Simulation summary

PBEsol ΔSCF on HSE06 geometries run on Al₂O₃/GaN(0001), O atom (bonded to 3 Al at 1.75 to 2.05 Å; 2.9 Å from the defect's centre; 5.1 Å into the amorphous Al2O3 from the interface at the Ga face (0001) of GaN) at an O vacancy (charge 0; 3.6 Å into the amorphous Al2O3 from the interface at the Ga face (0001) of GaN) in a stack (remark: atoms' shifts narrowly missed their lab check; one small model of the interface; the glass has partly ordered) finished: core-level O 1s binding-energy shift (relative to the mean line inside the amorphous Al2O3 without the defect) = -0.78 eV, initial-state part of the O 1s shift (relative to the mean line inside the amorphous Al2O3 without the defect) = -0.47 eV, final-state (screening) part of the O 1s shift (relative to the mean line inside the amorphous Al2O3 without the defect) = -0.31 eV
HSE06 run on 2H-aluminum nitride, carbon at the aluminum position, charge -2, spin 1/2, about Cs symmetry, nucleus: C with 2 N at 1.53 Å and 2 Al at 2.13 Å, part of the defect and with the most spin (remark: this charge is never the stable one) finished: principal ¹³C hyperfine value (smallest in size) = 185 MHz, principal ¹³C hyperfine value (middle in size) = 185 MHz, principal ¹³C hyperfine value (largest in size) = 401 MHz, core-polarization part of the isotropic ¹³C hyperfine coupling = -79.7 MHz
optB88-vdW//rev-vdW-DF2 run on cod adsorbed on Ir(211), cod: 1,5-cyclooctadiene (remark: the same calculation in rev-vdW-DF2 missed its lab check) finished: adsorption energy (negative if bound) = -3.17 eV, formation energy (against CH4(g) and H2(g)) = 4.95 eV
r2SCAN run on low-density non-crystalline InGaZnO₄ (mass density 5.24 g/cm³), O atom (bonded to 1 In, 1 Ga and 1 Zn; to 1 In and 2 Ga without the defect; 1.82 Å from the defect) at an O vacancy (charge +2; the missing O was bonded to 1 Ga and 2 Zn; nearest metals Zn at 1.9 Å, Zn at 2.0 Å, Ga at 2.2 Å, Zn at 3.3 Å and Ga at 3.5 Å) (remark: not checked against measurements; a learned potential made the glass; without the cell's charged background, about 0.2 eV higher per unit of positive charge; with the core hole its sign may differ) finished: initial-state O 1s binding-energy shift (relative to its element's mean in the defect-free film) = -0.37 eV, initial-state O 1s binding-energy shift (relative to the same atom without the defect) = 0.20 eV
ωB97X-D3(BJ) run on intermediate of the gas-phase oxidative addition Rh(acac) + SiH2Cl2 → Rh(SiH2Cl)(acac)Cl, triplet, with both the old and the new bonds, off the path; acac: acetylacetonate finished: Si-Cl distance (bond that the reaction breaks) = 2.09 Å, Si-Cl Mayer bond order (bond that the reaction breaks) = 1.02, Rh-Si distance (bond that the reaction forms) = 2.29 Å, Rh-Si Mayer bond order (bond that the reaction forms) = 0.73, Rh-Cl distance (bond that the reaction forms) = 2.75 Å, Rh-Cl Mayer bond order (bond that the reaction forms) = 0.24
r2SCAN run on (303̄2)[12̄10] symmetric tilt grain boundary in hcp Re finished: radius of the largest interstitial hole, to the nearest nucleus = 2.15 Å
ωB97M-V//r²SCAN+rVV10 run on (benzene)(1,3-cyclohexadiene)ruthenium adsorbed on amorphous Al2O3 with 7.2 OH per nm², coverage 0.90 per nm², intact (remark: not checked against measurements; one small patch, and a learned potential made the glass; the surface is metastable, as it has a lower form) finished: adsorption energy (negative if bound) = -1.10 eV
HSE06 on r²SCAN+rVV10 geometries run on polar Pca2₁ orthorhombic Hf₀.₅Zr₀.₅O₂, (111) film at +2% biaxial strain, one quasi-random Hf16Zr16O64 cell (remark: not checked against measurements) finished: theoretical band gap = 5.65 eV
r²SCAN-D4//ωB97X-D3(BJ) run on gas-phase dissociative electron attachment e⁻ + YCp2 → YCp + Cp⁻ (remark: not checked against measurements; a ground state's spin is unsure) finished: thermochemical threshold energy at 0 K = 2.77 eV
scalar-relativistic ωB97M-V run on isolated neutral Ca–In atom pair, lowest electronic state found, relative to the separate atoms (remark: not checked against measurements) finished: interaction energy (0.25 Å apart) = 10135.4 eV, interaction energy (0.3 Å apart) = 6700.1 eV, interaction energy (0.35 Å apart) = 4514.1 eV, interaction energy (0.4 Å apart) = 3169.2 eV, interaction energy (0.45 Å apart) = 2299.0 eV, interaction energy (0.5 Å apart) = 1715.6 eV
PBEsol + spin-orbit coupling + Boltzmann transport run on SiOCH/W(100) interface with a thin melt-quenched SiOCH layer on bcc W, layer of 53 atoms per nm², mean of 2 samples, 161 Å² surface cell (remark: the same calculation in r2SCAN missed its lab check; a learned potential made the layer; the bare face reconstructs in this cell; a lower electronic state was found but not used) finished: diffuseness 1 - p of electron scattering (share of drift momentum lost, 0 if specular) = 0.751, added resistivity times thickness per surface of a thick film = 15.18 μΩ cm nm
optB88-vdW//rev-vdW-DF2 run on RhCl(CO)₂* → Rh(CO)₂* + Cl* on Al/Rh-terminated RhAl(110) (remark: the same calculation in rev-vdW-DF2 missed its lab check; it probably has a faster way to split; no saddle was found on the path) finished: energy of the proposed path's top above the adsorbed reactant = 0.14 eV, energy of the proposed path's top relative to the gas-phase reactant = -3.15 eV